Computed values

compound; space group; method; volume-normalised absorption cross-section of a small spherical particle in water over 400–700 nm [μm²/μm³]; volume-normalised absorption cross-section of a small spherical particle in water over 700–1350 nm [μm²/μm³]
intermetallic MgZrNiIr; F-43m, #216; r²SCAN; 16; 8.0
strontium nickel indium arsenide Sr2Ni4InAs3; P-4m2, #115; r²SCAN; 27; 7.8
intermetallic PdInGa3; P21/m, #11; r²SCAN; 8.2; 2.2
Zr3RhN; Cmcm; r²SCAN; 18; 4.6
yttrium copper germanide Y2CuGe; Amm2, #38; r²SCAN; 20; 6.8
YScPd2; P4/mmm; r²SCAN; 32; 6.9
NbPt2; Immm; r²SCAN; 9.3; 4.0
intermetallic YMg3Rh; P21/m, #11; r²SCAN; 22; 4.4
Pd3Ag5; Cmmm; r²SCAN; 23; 6.9
intermetallic Sc3Ni2Zn3; P-62m, #189; r²SCAN; 19; 4.9
intermetallic CaCu9Cd2; P4/mbm, #127; r²SCAN; 22; 2.1
calcium rhodium zinc antimonide Ca2Rh4ZnSb3; P-4m2, #115; r²SCAN; 25; 5.7
Nb4N5; I4/m; r²SCAN; 25; 3.0
magnesium palladium arsenide MgPdAs; F-43m, #216; r²SCAN; 28; 7.7
intermetallic MgPt12In3; P4/mmm, #123; r²SCAN; 12; 4.5
intermetallic NbIr; Pmma, #51; r²SCAN; 9.4; 4.8
barium iridium gold bromide Ba4IrAuBr2; P2/m, #10; r2SCAN+rVV10; 13; 12
calcium gold silicide Ca5AuSi2; I4/mcm, #140; r²SCAN; 23; 8.5
strontium tin nitride Sr3Sn2N2; P21/m, #11; r2SCAN+rVV10; 13; 8.3
intermetallic Sr3Pd3Zn2; Cmcm, #63; r²SCAN; 27; 6.7
lithium technetium hydride Li3TcH6; Pnnm, #58; r²SCAN; 16; 5.8
vanadium copper silicide VCuSi2; P4/nmm, #129; r²SCAN; 10; 2.8
Ba2Ir3InSn4; P-4m2; r²SCAN; 25; 6.3
MgAuAl; Pnma; r²SCAN; 17; 2.8